DFT results

Si(100)-(2×1):H with one H on each dimer atom, etch step (*Si)2(*SiH)SiH + HF(g) + HF(g) → (*Si)2(*SiH)SiF + HF(g) + H2(g) (HF replacing H, with a second HF as the proton's relay), 1.18 nm² slab cell by r2SCAN+rVV10 → bond distance of the new Si–F bond in the final state 1.61 Å
low-cristobalite SiO2(101) carrying 4.9 single silanol (≡Si–OH) sites per nm², etch step (*O)3Si(OCH3) + HF(g) → (*O)3SiF + CH3OH(g) (HF replacing OCH3), A_cell = 1.63 nm² by r2SCAN+rVV10 → bond length d_Si–F in the product for the bond formed in the reaction 1.58 Å